[HISS] a Si dangling bond (backed by three C) near the interface of SiO2 on the polar faces of 4H-SiC, 0.8 Å into the 4H-SiC from interface 1, the Si face, (0001), of 4H-SiC against SiO2, total charge 0, reaction: Si-H + NH3 → Si-NH2 + H2 (remark: one path at one site in one model; the bonds that change differ from those named; more than one step, with one saddle converged; not checked against measurements): E_TS − E_IS = 1.87 eV, reverse activation energy = 1.63 eV